monoclinic AlGaO3 in C2/m; LAK (remark: doubtful: it includes the strain energy of another functional's geometry); enthalpy of mixing ΔH_mix from the C2/m end members Ga2O3 and Al2O3: 9.884 meV per atom
monoclinic AlGa3O6 in Cm; r2SCAN (remark: doubtful: it includes the strain energy of another functional's geometry); enthalpy of mixing ΔH_mix from the C2/m end members Ga2O3 and Al2O3: 10.20 meV per atom